DFT results

- Ca1 Ir4 Si2 in P42/mnm, tetragonal, neutral Ir_Ca, 28-site supercell, all Δμ = 0 relative to the elemental phases: DFT (r2SCAN) formation energy 4.34 eV
- Ag3 Ba2 Ga1 In4 in P-4m2, tetragonal, neutral V_Ag (4-fold site), 30-site supercell, all Δμ = 0 relative to the elemental phases: DFT (PBEsol) (remark: doubtful: it relaxed to a cell whose proportions differ from the given one's by over 8%) formation energy 0.58 eV
- Ca2 Ga1 In8 in P4/mmm, tetragonal, neutral C_i, 33-site supercell, all Δμ = 0 relative to the elemental phases: mBEEF (remark: doubtful: it includes the strain energy of another functional's geometry) formation energy 2.62 eV
- Cu3 Ni1 in I4/mmm, tetragonal, neutral H_i, Cu-rich limit, 32-atom supercell: DFT (PBEsol) formation energy -0.07 eV
- Ga2 In1 Se2 Te1 in P1, triclinic, neutral V_In (next to 1 Ga and 3 Se), 36-site supercell, all Δμ = 0 relative to the elemental phases: rVV10 formation energy 2.28 eV
- Ga3 Rh2 Ru1 Sc3 in P-62m, hexagonal, neutral V_Ga, 27-site supercell, all Δμ = 0 relative to the elemental phases: DFT (r2SCAN) formation energy 2.35 eV
- TaMo2CN2 in P-6m2, neutral N vacancy, 24-atom cell, from the pure elements: DFT (r2SCAN) formation energy 3.68 eV
- In3 Pt1 Sc4 in P4/mmm, tetragonal, neutral V_Sc (12-fold site), 32-site supercell, all Δμ = 0 relative to the elemental phases: r2SCAN+SOC (remark: doubtful: it includes the strain energy of another functional's geometry) formation energy 1.36 eV